* monoclinic MgO₃Sn (space group C2/m), nonmagnetic calculation: r²SCAN V/N 12 A^3/atom
* tetragonal CoMn₃ (111) surface (space group P4/mmm): r²SCAN surface energy 1.9 J m-2
* monoclinic CrLi₄N₁₀Si₅ (space group Cm): HSE calculated smallest direct gap 2.51 eV
* monoclinic GaHfO₆Sb (space group Pc): r2SCAN+rVV10 V/N 11 A^3/atom
* trigonal C₂Fe₂Nb (space group P3̄m1), double counting: fixed, bands: pbesol, kelvin: 600: PBEsol+DMFT at 600 K with a fixed double counting, paramagnetic DMFT gap in the paramagnetic phase 0.0 eV, DMFT mass enhancement 1.66, coefficient of the T-linear electronic heat capacity per formula unit in DMFT 21.7 mJ/(mol K²), largest long-lived local moment along one axis in paramagnetic DMFT 0.58 μB, largest equal-time local moment ⟨m_z²⟩^(1/2) from dynamical mean-field theory (DMFT) 1.85 μB
* hexagonal MgSn₂Y₃ (space group P6̄2m): r²SCAN calculated energy gap 0.0 eV
* Nb2MoO6 (space group Pna21): r²SCAN highest magnetic moment on any atom 1.01 μB, magnetization 0.00 T, lowest energy among non-FM spin configurations, referenced to FM -36 meV per magnetic atom
* triclinic CrMnO₃ (space group P1̄): r2SCAN+U (remark: the magnetic order is undecided) highest magnetic moment on any atom 3.31 μB, magnetization 0.00 T
* monoclinic InSbSiSn (space group Pc): r2SCAN+rVV10 ΔEf -0.1 eV per atom
* tetragonal CrNiSi₂ (space group P4/mmm): r²SCAN ΔEf -0.2 eV per atom
* monoclinic Be₂H₆Mg (space group C2/c): HSE calculated smallest direct gap 6.09 eV
* SrHf2CoP4 (space group C2/m): r²SCAN V/N 19 A^3/atom
* orthorhombic N₅Ti₃Y (space group Pbam): r²SCAN density 5.03 g/cm^3, energy relative to competing phases 74 meV atom⁻¹, cohesive energy 6.39 eV per atom
* ZrNb2Fe4Co (space group R3m), (21-31) surface: r²SCAN surface energy 2.6 J m-2
* hexagonal FeP₂Zn (112̄3) surface (space group P6₃/mmc): r²SCAN surface energy 0.7 J m-2
* hexagonal MnRu₃ (space group P6₃/mmc): PBEsol+DMFT at 600 K with a fixed double counting, paramagnetic DMFT gap in the paramagnetic phase 0.0 eV, DMFT mass enhancement 1.58, coefficient of the T-linear electronic heat capacity per formula unit in DMFT 15.6 mJ/(mol K²), largest equal-time local moment ⟨m_z²⟩^(1/2) from dynamical mean-field theory (DMFT) 2.42 μB, largest long-lived local moment along one axis in paramagnetic DMFT 0.98 μB